r2SCAN meta-GGA run on cadmium zinc sulfide (CdZnS₂) in No. 156, (0001) plane strained biaxially by -1% finished: V/N = 22.1 A^3/atom
HSE06 hybrid DFT run on NiCu₂ intermetallic in No. 139, ε_[110] = -0.8%, uniaxial finished: density of states N(E) averaged over approximately EF ± 0.2 eV = 0.360 states/eV per atom, ⟨vF⟩ = 8.341 10⁵ m/s, strain energy = 0.182 meV per atom, applied uniaxial stress (σ > 0 for tension) = -0.633 GPa